Calculated properties

[DFT-r2SCAN] L10 VIr [P4/mmm], Ni substituting for V, 1 in 16: a-axis length = 2.735 Å, unit cell dimension c = 3.631 Å, average nearest-neighbor distance at the 12-coordinate dopant site = 2.644 Å, volume change per atom = -0.475 %
[vdW-DF2] monoclinic Rb2CdSbH(0 1 0) [P21/m], 4.7 Å thick film: electron affinity (EA) = 2.08 eV
[r²SCAN+D3(BJ)] trigonal Nb3Br8 [P-3m1], two-dimensional (2D) nanosheet, 2 monolayers: DOS near EF (about ±0.2 eV) = 0.491 states/eV per atom
[HISS] tetragonal MnFe2F8(1 0 1) [I-42m], 13.0 Å thick film (remark: not the ground state; doubtful: this k-mesh is coarse for a metal): ionization potential (IP) = 9.97 eV
[DFT-PBEsol] orthorhombic HgZnS2(0 1 0) [Pna21], 15.9 Å thick film: theoretical min. direct gap = 1.158 eV
[DFT-HSE06] cubic Nb3In [Pm-3n], Zr incorporated on the Nb sublattice (Zr_Nb), 1 in every 24 substituted (remark: doubtful: it includes the strain energy of another functional's geometry): substitution energy E_sub = -0.35 eV
[RS-DDH] CsRbCd2P2 [P-3m1], neutral Cs-on-Rb antisite, 24-atom cell: theoretical maximum gap around the Fermi energy = 0.984 eV, theoretical ε(lowest unoccupied) − ε(highest occupied) = 0.984 eV
[DFT-r2SCAN] orthorhombic NaO(0 1 0) [Immm], 14.5 Å thick film: theoretical Eg = 2.04 eV
[r²SCAN-L] tetragonal CrRu2Zn [P4/mmm], Mg incorporated on the Zn sublattice (Mg_Zn), x_Mg = 25%: DOS near EF (about ±0.4 eV) = 0.857 states/eV per atom
[HSE03] monoclinic InSeO3F(0 1 0) [P21/m], 10.2 Å thick film: ionization potential (IP) = 7.74 eV
[DFT-r2SCAN] AlBiS2 [R-3m]: DOS near EF (about ±0.2 eV) = 0.110 states/eV per atom
[DFT-r2SCAN] orthorhombic Sc5Co2Au [Fmmm], neutral Au-on-Sc antisite (Au_Sc) (site 3 of 3), 32-atom simulation cell, with respect to the elemental phases: formation enthalpy = -0.26 eV
[DFT-r2SCAN] CsAsH [C2/m], neutral As vacancy, 54-atom cell: average outward movement of the atoms coordinating the defect site = 1.140 Å, greatest distance moved by any host atom = 1.157 Å
[DFT-r2SCAN] Sc3In2AlN6 [Pmm2], Ti substituting for Sc (site 2 of 3), 1 in 12 (remark: doubtful: the moment doesn't fit the electron count, so bands are partly filled on this k-mesh): total spin magnetic moment of the cell = 0.704 μ_B, largest local magnetic moment (spin contribution) = 0.293 μ_B
[DFT-r2SCAN] cubic PbNbF6 [Fm-3m], vanadium incorporated on the Nb sublattice, 1 in every 4 substituted (remark: doubtful: the cells may differ in a second way, such as a distortion that only some of them made, so their differences needn't come from the stated change): volume change per atom = -11.67 %
[DFT-PBEsol] Y6GaSb2 [P-62m]: formation energy = -0.74 eV atom⁻¹
[DFT-HSE06] cubic CsLiSeO4(1 1 0) [F-43m], 11.5 Å thick film: electron affinity (EA) = 1.60 eV
[DFT-HSE06] tetragonal MgScZr [I4mm] (remark: doubtful: it includes the strain energy of another functional's geometry): formation energy = -0.06 eV atom⁻¹
[mBEEF] orthorhombic Sn2Cd2PbSeTe4 [Cmmm] (remark: doubtful: it includes the strain energy of another functional's geometry): alloy formation enthalpy from the I4/mmm parent compounds Sn2Pb3SeTe4 and Sn2Cd3SeTe4 = 4.547 meV/atom
[DFT-PBEsol] tetragonal RhCo [P4/mmm]: theoretical Eg = 0.00 eV
[rVV10] triclinic Te2As2S [P-1]: formation energy = -0.04 eV atom⁻¹
[MACE-MPA-0 (machine-learned potential)] monoclinic Ga2AlNAs2 [Cm]: compression modulus = 67 GPa
[PET-MAD-S 1.6 (machine-learned potential)] tetragonal MgHfSb [P4/nmm]: elastic stiffness c44 = 33.78 GPa, Hill-averaged Poisson ratio = 0.263, longitudinal wave speed cL in a polycrystal = 3.960 km/s, transverse sound velocity vt of the polycrystalline aggregate = 2.246 km/s, elastic Debye temperature θD = 262.7 K
[DFT-HSE06] Ca2Pt2In [C2/c], Ni substituting for Pt, 25% Ni: DOS near EF (about ±0.4 eV) = 0.322 states/eV per atom